Compound	Space group	measured	Method	Formation enthalpy [eV atom⁻¹]
Sr2Pt2Ga3Sn	Cm	-	r²SCAN	-0.80
Co1 Cu1 La2 N1	P4/mmm	-	r²SCAN	-0.57
ScRh4In3	I4/mmm	-	r²SCAN	-0.73
Sn	I41/amd	Sn (grey, Fd-3m): formation enthalpy -2.09 kJ/mol (298 K, relative to white Sn)	r²SCAN	0.23
Al2 Co1 Sc6	P-62m	-	r²SCAN	-0.29
Ag1 Ga1 Pd6	P4/mmm	-	r²SCAN	-0.24
Au2 P1 Rb1 S4	I222	-	r2SCAN+rVV10	-0.51
Rb2Cd(SeO3)2	R-3m	-	r²SCAN	-1.41
Ga1 Pr2	Pnma	-	r²SCAN	-0.46
anti-Ruddlesden-Popper Ca4Sb2O	I4/mmm	-	r2SCAN+rVV10	-1.88
HfRh5Zn4	P4/mmm	-	r²SCAN	-0.59
WIr2	Pnma	-	r²SCAN	-0.37
Ce4Pd10In21	C2/m	-	r²SCAN	-0.62
Sc2NbGa3	Cmmm	-	r²SCAN	-0.49
Ac1 O6 Pu1 Tl2	C2/m	-	r2SCAN+U	-2.25
Au1 Ba1 In3	I4mm	-	r²SCAN	-0.61
C30H14CuF8O4	P-1	-	r2SCAN+rVV10	-0.37
C3H9Al3NO14P3	Cc	-	r2SCAN+rVV10	-1.80
Na2SrPuO4	P2/m	-	r²SCAN	-2.66
Br6 Sn2 Zn1	C2/c	-	r2SCAN+rVV10	-0.84
Co5 Fe2 Ti1	I4/mmm	-	r²SCAN	-0.17
Ac3 Cu2 Ga1 O9	P-3m1	-	r²SCAN	-2.48
Rh2 Ti3 V1	P4/mmm	-	r²SCAN	-0.60
GaTi4Se4S4	F-43m	-	r²SCAN	-1.36
As2 Sb1 Y1	Pm	-	r2SCAN+rVV10	-0.85
C2H8CuMoN2O4	P21/c	-	r2SCAN+rVV10	-0.74
Cl6 Hg3 Np1 Se2	C2/m	-	r2SCAN+rVV10	-1.22
H6 Li1 Mg1 Rh1	P-43m	-	r²SCAN	-0.41
F6 Fr2 Na1 Y1	Fm-3m	-	r²SCAN	-3.56
Co1 O4 P1	Cmcm	-	r2SCAN+U	-1.94
Li1 O2 Rb1 Zn1	I-4m2	-	r²SCAN	-1.68
As1 Li4 S8 Y3	R-3m	-	r²SCAN	-1.73